Relaxed structures from a DFT study of Te on As's site next to a vacancy of In in InGaAs2 (P-4m2)

They can include metastable forms and reference structures, such as a clean host or a free molecule. Learned potentials proposed many of the starting structures, and made any amorphous part.

A periodic cell (As127Ga64In63Te, net moment 2 μB), relaxed in DD-r2SCAN (8% exact exchange):
255
Lattice="-16.578 0 11.8196 16.578 0 11.8196 0 16.578 -11.8196" pbc="T T T"
As 0.003 14.506 -10.222
Ga -2.071 14.505 -8.863
Ga 2.076 14.509 -8.862
In -4.145 12.435 -5.91
In 0 12.433 -5.908
As 0.02 6.211 -4.306
As -4.143 10.367 -4.309
As 0.001 10.358 -4.317
As 4.146 10.356 -4.32
As -8.29 14.507 -4.324
As -4.148 14.509 -4.319
As -0.003 14.508 -4.317
As 4.145 14.501 -4.312
As 8.288 14.5 -4.309
Ga -2.068 10.365 -2.952
Ga 2.075 10.354 -2.956
Ga -10.358 14.519 -2.958
Ga -6.221 14.519 -2.958
Ga -2.077 14.512 -2.955
Ga 2.067 14.503 -2.954
Ga -2.051 6.217 -2.943
Ga -6.217 10.369 -2.948
Ga 6.215 14.496 -2.949
Ga 10.361 14.496 -2.949
As -2.063 8.293 -1.59
As 2.084 8.282 -1.594
As -6.218 12.447 -1.595
As -2.071 12.439 -1.594
As 2.069 12.427 -1.596
As 6.217 12.416 -1.594
As 2.061 16.572 -1.589
As 6.213 16.569 -1.589
As 10.363 16.569 -1.589
In -4.115 4.143 -0.001
In 0.074 4.142 -0.002
In -8.29 8.306 0.002
In -4.138 8.294 0.001
In 0.012 8.289 0
In 4.158 8.279 0.001
In -12.435 12.443 -0.001
In -4.145 12.443 -0.001
In -0.001 12.433 0.004
In 4.142 12.424 -0.003
In 8.288 12.398 0.002
In -8.29 12.474 0
In -16.563 16.576 0
In -0.016 16.576 0
In 4.136 16.572 0
In 8.288 16.562 0.002
In 12.44 16.572 0
As -4.136 2.069 1.589
As 0.012 2.072 1.593
As 4.16 2.089 1.588
As -8.29 6.225 1.588
As -4.139 6.218 1.589
As 0.005 6.215 1.591
As 4.141 6.195 1.583
As 8.288 10.311 1.6
As -12.438 10.369 1.591
As -8.29 10.389 1.589
As -4.142 10.369 1.591
As 0 10.358 1.598
As 4.142 10.352 1.594
As 12.435 10.352 1.594
As -12.431 14.515 1.594
As -4.148 14.515 1.594
As -0.005 14.506 1.598
As 4.138 14.497 1.59
As 8.288 14.48 1.59
As 12.439 14.497 1.59
As -8.29 14.569 1.585
Ga -6.215 6.217 2.946
Ga -10.364 10.372 2.948
Ga -6.215 10.372 2.948
Ga 6.211 14.496 2.946
Ga 10.365 14.496 2.946
Ga -2.066 2.072 2.951
Ga 2.083 2.08 2.95
Ga 6.209 2.095 2.968
Ga -2.07 6.215 2.952
Ga 2.07 6.207 2.951
Ga 6.141 6.217 3.021
Ga 10.436 6.217 3.021
Ga -14.504 10.359 2.959
Ga -2.075 10.359 2.959
Ga 2.071 10.356 2.959
Ga 6.209 10.353 2.955
Ga 10.368 10.353 2.955
Ga 14.506 10.356 2.959
Ga -10.359 14.523 2.952
Ga -6.22 14.523 2.952
Ga -2.077 14.509 2.957
Ga 2.07 14.505 2.957
As -2.075 0.002 4.317
As 2.075 0.007 4.316
As -6.216 4.144 4.301
As -2.072 4.144 4.311
As 2.07 4.143 4.323
As -10.365 8.296 4.3
As -6.214 8.296 4.3
As -2.079 8.283 4.32
As 2.072 8.28 4.317
As 6.215 8.295 4.339
As 10.361 8.296 4.339
As -14.505 12.434 4.316
As -10.358 12.445 4.311
As -6.221 12.445 4.311
As -2.074 12.434 4.316
As 2.071 12.431 4.316
As 6.217 12.426 4.312
As 10.36 12.426 4.312
As 14.506 12.431 4.316
As 6.211 16.57 4.298
As 10.366 16.57 4.298
As 6.197 4.143 4.362
In -4.154 0.008 5.911
In -0.003 0.006 5.911
In 4.14 0.002 5.918
In 8.288 0 5.925
In -8.29 4.139 5.896
In -4.147 4.143 5.903
In -0.007 4.143 5.914
In 4.121 4.139 5.944
In 8.288 4.147 5.933
In 12.456 4.139 5.944
In -16.573 8.281 5.912
In -12.421 8.274 5.916
In -8.29 8.295 5.887
In -4.158 8.274 5.916
In -0.006 8.281 5.912
In 4.132 8.288 5.926
In 8.288 8.283 5.933
In 12.445 8.288 5.926
In -12.431 12.432 5.907
In -8.29 12.432 5.911
In -4.148 12.432 5.907
In -0.002 12.433 5.911
In 4.144 12.435 5.909
In 8.288 12.431 5.909
In 8.288 16.565 5.881
As -12.412 2.082 7.505
As -8.29 2.051 7.46
As -4.167 2.082 7.505
As -0.019 2.075 7.513
As 4.13 2.064 7.526
As 8.288 2.071 7.52
As 12.446 2.064 7.526
As -12.404 6.2 7.514
As -8.29 6.226 7.465
As -4.175 6.2 7.513
As -0.021 6.211 7.513
As 4.13 6.218 7.524
As 8.288 6.215 7.527
As 12.447 6.218 7.524
As -8.29 10.355 7.498
As -4.147 10.356 7.499
As -0.002 10.358 7.503
As 4.142 10.367 7.51
As 8.288 10.364 7.511
As -4.146 14.501 7.507
As 0.001 14.508 7.503
As 4.146 14.509 7.5
Ga -14.476 2.081 8.867
Ga -10.326 2.137 8.867
Ga -6.253 2.136 8.867
Ga -2.103 2.081 8.867
Ga 2.05 2.069 8.877
Ga 6.211 2.068 8.877
Ga 10.366 2.068 8.877
Ga -10.317 6.129 8.88
Ga -6.262 6.13 8.88
Ga -14.474 6.204 8.868
Ga -2.105 6.204 8.868
Ga 2.05 6.217 8.876
Ga 6.208 6.218 8.88
Ga 10.369 6.218 8.88
Ga -10.361 10.343 8.862
Ga -6.218 10.343 8.861
Ga -2.076 10.354 8.863
Ga 2.067 10.365 8.868
Ga 6.215 10.369 8.871
Ga -2.068 14.503 8.866
Ga 2.076 14.512 8.864
As -10.362 0.026 10.198
As -6.217 0.026 10.198
As -2.087 0.005 10.227
As -14.397 4.143 10.245
As -2.182 4.143 10.245
As 2.024 4.143 10.236
As 6.203 4.143 10.236
As 10.374 4.143 10.236
As 14.553 4.143 10.236
As -10.368 8.253 10.2
As -6.211 8.253 10.2
As -2.085 8.282 10.225
As 2.062 8.293 10.229
As 6.213 8.296 10.231
As 10.364 8.296 10.231
As -6.218 12.416 10.226
As -2.071 12.427 10.224
As 2.07 12.439 10.225
As 6.216 12.447 10.225
As -2.062 16.572 10.231
As -10.029 4.122 10.295
As -6.549 4.122 10.294
In -12.413 0.011 11.818
In -4.166 0.011 11.818
In -8.29 0.078 11.778
In -12.223 4.136 11.775
In -4.356 4.136 11.776
In -0.075 4.142 11.817
In 4.114 4.143 11.818
In 8.288 4.145 11.821
In -8.29 8.28 11.769
In -4.16 8.279 11.82
In -0.013 8.289 11.819
In 4.136 8.294 11.821
In -4.143 12.424 11.817
In 0 12.433 11.823
Te -8.289 5.874 13.275
As -8.29 2.113 13.444
As -4.162 2.089 13.408
As -0.014 2.072 13.413
As 4.135 2.069 13.408
As 8.288 2.065 13.407
As -4.142 6.195 13.402
As -0.006 6.215 13.411
As 4.138 6.218 13.408
As -0.001 10.358 13.418
Ga -6.21 2.095 14.788
Ga -2.085 2.08 14.77
Ga 2.064 2.072 14.771
Ga 6.212 2.071 14.765
Ga 10.365 2.071 14.765
Ga -2.071 6.207 14.771
Ga 2.069 6.215 14.772
Ga 6.214 6.217 14.766
As -10.356 0.009 16.145
As -6.223 0.009 16.145
As -2.077 0.007 16.136
As 2.073 0.002 16.136
As -2.071 4.143 16.143
As 2.071 4.144 16.13
As 6.215 4.144 16.121
As -2.073 8.28 16.137
As 2.078 8.283 16.14
As -6.198 4.143 16.182
In -4.141 0.002 17.738
In 0.001 0.006 17.73
In 4.153 0.008 17.731
In 0.006 4.143 17.733
In 4.146 4.143 17.722
As 0.018 2.075 19.333
Ga -2.051 2.069 20.696
As 2.086 0.005 22.046

A periodic cell (As127Ga64In63Te, charge -1, net moment 1 μB), relaxed in DD-r2SCAN (8% exact exchange):
255
Lattice="-16.578 0 11.8196 16.578 0 11.8196 0 16.578 -11.8196" pbc="T T T"
As -0.001 14.804 -10.382
Ga -1.939 14.479 -8.928
Ga 1.938 14.48 -8.929
As -2.077 16.547 -7.494
As 2.076 16.547 -7.494
In -0.001 8.287 -5.908
In -4.134 12.434 -5.913
In -0.001 12.423 -5.907
In 4.133 12.434 -5.913
In -4.138 16.569 -5.901
In 4.137 16.569 -5.901
In 8.287 16.574 -5.911
As -0.001 6.212 -4.32
As -4.146 10.36 -4.314
As -0.001 10.355 -4.306
As 4.145 10.36 -4.314
As -8.308 14.509 -4.307
As -4.155 14.5 -4.304
As -0.001 14.506 -4.316
As 4.154 14.5 -4.304
As 8.307 14.509 -4.307
Ga -2.074 10.351 -2.951
Ga 2.073 10.351 -2.951
Ga -6.233 14.504 -2.951
Ga -2.073 14.503 -2.955
Ga 2.072 14.503 -2.955
Ga 6.232 14.504 -2.951
As -2.074 8.275 -1.594
As 2.073 8.275 -1.594
As -6.228 12.429 -1.591
As -2.075 12.428 -1.593
As 2.074 12.428 -1.593
As 6.227 12.429 -1.591
As -10.483 16.574 -1.568
As -6.266 16.575 -1.585
As -2.086 16.575 -1.588
As 2.085 16.575 -1.588
As 6.265 16.575 -1.585
As 10.481 16.574 -1.568
In -4.125 4.13 0.001
In 4.124 4.13 0.001
In 0 4.188 -0.046
In -8.291 8.29 0.005
In -4.147 8.279 -0.001
In -0.001 8.28 0.001
In 4.146 8.279 -0.001
In 8.29 8.29 0.005
In -8.306 12.434 -0.001
In -4.152 12.429 -0.003
In -0.001 12.428 -0.001
In 4.151 12.429 -0.003
In 8.305 12.434 -0.001
In -12.665 16.553 -0.032
In -8.369 16.573 -0.005
In -4.175 16.575 -0.004
In 4.173 16.575 -0.004
In 8.367 16.573 -0.005
In 12.662 16.553 -0.029
Te -0.001 1.812 1.432
As -4.141 2.048 1.583
As 4.14 2.048 1.583
As -8.288 6.213 1.598
As -4.146 6.206 1.595
As -0.001 6.209 1.606
As 4.145 6.206 1.595
As 8.287 6.213 1.598
As -12.445 10.376 1.595
As -8.294 10.364 1.598
As -4.151 10.354 1.59
As -0.001 10.355 1.593
As 4.15 10.354 1.59
As 8.293 10.364 1.598
As 12.443 10.376 1.595
As -12.492 14.511 1.605
As -8.312 14.506 1.595
As -4.156 14.503 1.589
As -0.001 14.504 1.589
As 4.155 14.503 1.589
As 8.311 14.505 1.595
As 12.49 14.511 1.606
Ga -2.078 10.356 2.95
Ga 2.077 10.357 2.95
Ga -10.402 14.512 2.938
Ga -2.078 14.505 2.948
Ga 2.077 14.505 2.948
Ga 10.4 14.511 2.939
Ga -2.136 2.066 3.022
Ga 2.135 2.066 3.022
Ga -10.364 6.215 2.958
Ga -6.217 6.211 2.961
Ga -2.08 6.213 2.96
Ga 2.079 6.213 2.96
Ga 6.216 6.211 2.961
Ga 10.362 6.215 2.958
Ga -14.521 10.369 2.962
Ga -10.374 10.368 2.953
Ga -6.221 10.362 2.957
Ga 6.219 10.362 2.958
Ga 10.372 10.368 2.953
Ga 14.52 10.369 2.962
Ga -6.231 14.506 2.95
Ga 6.23 14.506 2.95
As -6.216 4.133 4.317
As 6.215 4.133 4.317
As -2.073 4.152 4.339
As 2.072 4.152 4.339
As -10.363 8.291 4.314
As -6.216 8.288 4.318
As -2.073 8.287 4.317
As 2.072 8.287 4.317
As 6.215 8.288 4.318
As 10.361 8.291 4.314
As -14.514 12.437 4.319
As -10.37 12.442 4.314
As -6.215 12.437 4.319
As -2.079 12.428 4.303
As 2.078 12.428 4.303
As 6.214 12.437 4.319
As 10.368 12.441 4.314
As 14.513 12.437 4.319
As -10.369 16.574 4.319
As -6.219 16.575 4.314
As -2.075 16.575 4.306
As 2.074 16.575 4.307
As 6.217 16.575 4.314
As 10.368 16.574 4.32
In -0.001 0.01 5.909
In -8.293 4.134 5.913
In -4.154 4.144 5.926
In -0.001 4.139 5.933
In 4.152 4.144 5.926
In 8.292 4.134 5.913
In -12.436 8.289 5.908
In -8.292 8.289 5.91
In -4.144 8.297 5.916
In -0.001 8.292 5.915
In 4.143 8.297 5.916
In 8.29 8.289 5.911
In 12.435 8.289 5.908
In -8.293 12.44 5.908
In -4.138 12.445 5.918
In -0.001 12.423 5.89
In 4.137 12.445 5.919
In 8.292 12.44 5.908
In -4.143 16.573 5.911
In -0.001 16.571 5.904
In 4.142 16.573 5.911
In 8.29 16.574 5.909
As -12.461 2.059 7.513
As -8.309 2.063 7.513
As -4.155 2.067 7.515
As -0.001 2.067 7.523
As 4.154 2.067 7.515
As 8.308 2.063 7.513
As 12.46 2.059 7.513
As -12.432 6.213 7.498
As -8.291 6.213 7.503
As -4.147 6.223 7.512
As -0.001 6.221 7.512
As 4.146 6.223 7.512
As 8.289 6.213 7.503
As 12.431 6.213 7.498
As -8.288 10.364 7.502
As -4.138 10.369 7.51
As -0.001 10.364 7.502
As 4.137 10.369 7.51
As 8.287 10.364 7.502
As -4.116 14.514 7.517
As 0 14.485 7.469
As 4.115 14.514 7.517
Ga -10.394 2.054 8.871
Ga -6.234 2.069 8.87
Ga -2.08 2.074 8.875
Ga 2.079 2.074 8.875
Ga 6.233 2.069 8.87
Ga 10.393 2.055 8.871
Ga -14.504 6.2 8.86
Ga -10.364 6.207 8.865
Ga -6.221 6.221 8.869
Ga -2.073 6.228 8.875
Ga 2.072 6.229 8.875
Ga 6.22 6.221 8.869
Ga 10.363 6.207 8.865
Ga 14.503 6.201 8.86
Ga -10.36 10.358 8.864
Ga -6.214 10.371 8.865
Ga -2.064 10.391 8.881
Ga 2.063 10.392 8.881
Ga 6.212 10.371 8.865
Ga 10.359 10.358 8.864
Ga -6.186 14.514 8.87
Ga 6.185 14.514 8.87
Ga -2.028 14.557 8.892
Ga 2.028 14.56 8.893
As -14.503 4.119 10.197
As -10.375 4.135 10.227
As -6.226 4.146 10.227
As 6.225 4.146 10.227
As 10.374 4.136 10.227
As 14.502 4.119 10.197
As -2.076 4.151 10.23
As 2.075 4.151 10.23
As -10.359 8.282 10.225
As -6.218 8.295 10.227
As -2.071 8.303 10.228
As 2.069 8.303 10.228
As 6.216 8.295 10.227
As 10.358 8.282 10.225
As -6.2 12.438 10.229
As 6.198 12.438 10.229
As -2.033 12.457 10.234
As 2.032 12.457 10.233
As -1.734 16.569 10.291
As 1.726 16.569 10.293
In -0.001 0.001 11.817
In -8.302 4.142 11.819
In -4.152 4.149 11.82
In 4.151 4.149 11.82
In 8.3 4.142 11.819
In -0.001 4.158 11.823
In -4.143 8.305 11.823
In -0.001 8.328 11.828
In 4.142 8.305 11.823
In -4.111 12.454 11.813
In 4.109 12.454 11.814
In 0 12.584 11.915
As -8.296 2.067 13.411
As -4.151 2.071 13.408
As -0.001 2.076 13.408
As 4.15 2.071 13.408
As 8.295 2.067 13.411
As -4.149 6.224 13.41
As -0.001 6.236 13.409
As 4.147 6.224 13.41
As -0.001 10.406 13.407
Ga -10.368 2.059 14.767
Ga -6.221 2.068 14.771
Ga -2.076 2.068 14.768
Ga 2.075 2.068 14.768
Ga 6.22 2.068 14.771
Ga 10.366 2.059 14.768
Ga -2.074 6.221 14.77
Ga 2.073 6.221 14.77
As -6.213 4.138 16.138
As -2.078 4.146 16.12
As 2.076 4.146 16.12
As 6.212 4.138 16.138
As -2.072 8.288 16.134
As 2.071 8.288 16.134
In -4.135 4.13 17.735
In 4.134 4.13 17.735
In -0.001 4.152 17.706
As 0 2.087 19.283
Ga -2.029 1.989 20.699
Ga 2.029 1.986 20.7

A periodic cell (As127Ga64In63Te, charge -2), relaxed in DD-r2SCAN (8% exact exchange):
255
Lattice="-16.578 0 11.8196 16.578 0 11.8196 0 16.578 -11.8196" pbc="T T T"
As 0 14.507 -10.226
In -0.001 8.288 -5.91
In -4.144 12.43 -5.908
In 0.005 12.435 -5.909
In 4.165 12.454 -5.912
As 8.296 14.832 -4.484
As -0.005 6.214 -4.316
As -4.142 10.355 -4.317
As 0.004 10.361 -4.314
As 4.155 10.372 -4.314
As -8.287 14.502 -4.316
As -4.142 14.506 -4.314
As 0.013 14.506 -4.313
As 4.184 14.494 -4.282
Ga 2.069 6.218 -2.957
Ga -6.215 10.359 -2.952
Ga -2.071 10.362 -2.953
Ga 2.083 10.365 -2.956
Ga -2.064 14.507 -2.956
Ga 2.099 14.502 -2.957
Ga 6.368 14.51 -3.015
Ga 10.24 14.513 -3.029
Ga 6.237 10.373 -2.949
Ga -6.215 14.511 -2.947
As -2.075 8.288 -1.593
As 2.075 8.29 -1.593
As -6.211 12.432 -1.596
As -2.073 12.435 -1.592
As 2.076 12.432 -1.589
As 6.227 12.446 -1.604
In -0.011 4.143 -0.006
In 4.143 4.149 -0.006
In -8.286 8.295 0.006
In -4.149 8.296 0.007
In -0.001 8.291 0
In 4.151 8.289 0.003
In 8.292 8.283 0.006
In -8.281 12.442 0.003
In -4.144 12.447 0.013
In 0.002 12.437 0.002
In 4.164 12.439 -0.009
In 8.293 12.428 -0.009
In 12.415 12.437 -0.012
As -4.146 2.07 1.59
As 0 2.071 1.594
As 4.142 2.075 1.588
As -8.287 6.218 1.598
As -4.146 6.214 1.593
As -0.001 6.215 1.593
As 4.151 6.216 1.599
As 8.292 6.212 1.598
As -12.427 10.362 1.599
As -8.286 10.366 1.598
As -4.15 10.368 1.601
As -0.001 10.362 1.597
As 4.148 10.366 1.594
As 8.291 10.36 1.598
As 12.432 10.364 1.593
As -12.436 14.503 1.588
As -8.259 14.499 1.598
As -4.153 14.511 1.606
As 0.001 14.509 1.596
As 4.148 14.509 1.593
As 8.291 14.508 1.587
As 12.432 14.508 1.59
Ga 6.229 2.143 2.917
Ga -10.349 14.435 2.917
Ga 6.224 14.505 2.949
Ga 10.358 14.502 2.949
Ga -2.077 2.074 2.951
Ga 2.074 2.078 2.956
Ga -10.358 6.219 2.958
Ga -6.217 6.23 2.96
Ga -2.076 6.221 2.955
Ga 2.075 6.215 2.953
Ga 6.227 6.209 2.971
Ga 10.358 6.176 2.98
Ga 10.361 10.348 2.96
Ga -14.503 10.363 2.952
Ga -10.352 10.369 2.971
Ga -6.221 10.402 2.98
Ga -2.077 10.374 2.96
Ga 2.075 10.362 2.954
Ga 6.22 10.358 2.958
Ga 14.502 10.357 2.955
Ga -14.504 14.5 2.956
Ga -2.08 14.522 2.954
Ga 2.076 14.508 2.95
Ga 14.501 14.504 2.951
Ga -6.198 14.629 3.045
As -2.068 0 4.315
As 2.086 0 4.314
As -6.216 4.149 4.316
As -2.07 4.146 4.317
As 2.08 4.146 4.319
As 6.258 4.159 4.344
As -10.358 8.288 4.32
As -6.217 8.305 4.317
As -2.075 8.294 4.316
As 2.074 8.288 4.316
As 6.22 8.289 4.32
As 10.361 8.273 4.317
As -14.498 12.432 4.319
As -10.32 12.419 4.344
As -2.086 12.443 4.319
As 2.068 12.434 4.316
As 6.218 12.434 4.317
As 10.362 12.429 4.316
As 14.508 12.432 4.317
As -6.243 12.472 4.322
In -8.291 0 5.909
In -4.144 0 5.908
In 0.008 0 5.908
In -12.436 4.147 5.908
In -4.144 4.147 5.912
In 0.005 4.143 5.911
In 4.165 4.124 5.907
In 12.405 4.11 5.913
In -8.287 4.155 5.913
In -12.43 8.3 5.914
In -8.285 8.326 5.919
In -4.148 8.305 5.915
In -0.001 8.29 5.909
In 4.148 8.278 5.914
In 8.293 8.251 5.919
In 12.43 8.273 5.916
In -0.012 12.439 5.907
In 4.142 12.431 5.908
In 8.291 12.423 5.913
In -4.173 12.468 5.913
In 4.111 0 5.971
In 8.314 3.977 6.014
In -8.264 12.601 6.014
As 8.296 1.746 7.335
As 12.394 2.042 7.502
As -12.439 2.073 7.502
As -8.287 2.075 7.503
As -4.142 2.072 7.505
As 0.013 2.072 7.506
As 4.184 2.083 7.537
As -12.434 6.22 7.504
As -8.287 6.234 7.501
As -4.142 6.223 7.503
As 0.004 6.217 7.506
As 4.155 6.205 7.505
As 8.292 6.17 7.492
As 12.426 6.201 7.504
As 8.291 10.344 7.501
As -8.286 10.408 7.492
As -4.152 10.377 7.503
As -0.005 10.364 7.504
As 4.144 10.358 7.504
As -4.184 14.536 7.501
As -0.015 14.509 7.505
As 4.139 14.505 7.502
Ga 6.368 2.067 8.805
Ga 10.24 2.065 8.791
Ga 14.464 2.065 8.842
Ga -2.114 14.514 8.842
Ga -10.364 2.074 8.862
Ga -6.215 2.067 8.872
Ga -2.064 2.071 8.864
Ga 2.099 2.076 8.862
Ga -10.359 6.22 8.866
Ga -6.215 6.219 8.867
Ga -2.071 6.216 8.867
Ga 2.083 6.213 8.863
Ga 6.237 6.204 8.87
Ga 10.349 6.205 8.871
Ga 14.494 6.212 8.864
Ga -6.229 10.373 8.871
Ga -2.084 10.366 8.864
Ga 2.069 10.36 8.862
Ga 6.219 10.358 8.866
Ga 2.06 14.508 8.858
Ga 6.214 14.504 8.862
As -10.358 0 10.219
As -6.218 0 10.239
As -2.07 0 10.225
As 2.083 0 10.224
As 6.224 0 10.206
As 10.358 0 10.202
As -14.51 4.144 10.223
As -10.357 4.146 10.224
As -6.211 4.146 10.224
As -2.073 4.143 10.227
As 2.076 4.146 10.231
As 6.227 4.131 10.215
As 10.354 4.128 10.21
As 14.497 4.137 10.22
As -10.357 8.291 10.225
As -6.216 8.29 10.226
As -2.075 8.29 10.227
As 2.075 8.288 10.226
As 6.221 8.287 10.225
As 10.362 8.288 10.226
As -6.224 12.45 10.21
As -2.081 12.441 10.22
As 2.067 12.434 10.222
As 6.221 12.432 10.224
In -12.428 0 11.814
In -8.3 0 11.839
In -4.136 0 11.834
In 0.01 0 11.815
In 4.175 0 11.803
In 8.294 0 11.791
In 12.404 0 11.8
In 16.565 0 11.811
In -8.281 4.136 11.823
In -4.144 4.131 11.833
In 0.002 4.141 11.822
In 4.163 4.139 11.811
In 8.293 4.15 11.811
In 12.415 4.141 11.807
In -4.149 8.282 11.827
In -0.001 8.287 11.819
In 4.15 8.289 11.822
In -0.011 12.436 11.814
In 4.143 12.429 11.814
As -8.259 2.079 13.418
As -4.153 2.067 13.426
As 0.001 2.069 13.416
As 4.148 2.069 13.412
As 8.291 2.07 13.406
As -4.15 6.21 13.421
As -0.001 6.216 13.417
As 4.148 6.212 13.413
As -0.001 10.363 13.413
Ga -2.08 2.056 14.774
Ga 2.076 2.07 14.77
Ga 6.224 2.073 14.768
Ga 10.357 2.076 14.769
Ga -2.077 6.204 14.78
Ga 2.075 6.216 14.774
Ga -6.198 1.949 14.865
As 2.055 0 16.138
As 6.214 0 16.134
As 10.361 0 16.134
As -6.243 4.106 16.142
As -2.086 4.135 16.138
As 2.068 4.144 16.136
As 6.218 4.144 16.137
As -2.075 8.284 16.136
As 2.074 8.29 16.136
As -2.123 0 16.151
Te -10.09 0 16.313
As -6.52 0 16.305
In -4.304 0 17.653
In -0.038 0 17.72
In 4.134 0 17.723
In -0.012 4.139 17.727
As -0.015 2.069 19.324
Ga 2.06 2.07 20.678
As -2.084 0 22.042
As 2.07 0 22.045
